First-principles data

- 2H-aluminum nitride, complex of Mg substituting for Al and Ti substituting for Al, energetically preferred configuration in each charge state: r2SCAN (remark: not checked against measurements) minimum principal component of the elastic dipole tensor for q = 0 (positive = expansive) 6.2 eV, middle principal value of the elastic dipole tensor Pij at q = 0 (positive = expands the crystal) 11.5 eV, maximum eigenvalue of the elastic dipole tensor Pij for q = 0 (positive = expansive) 11.5 eV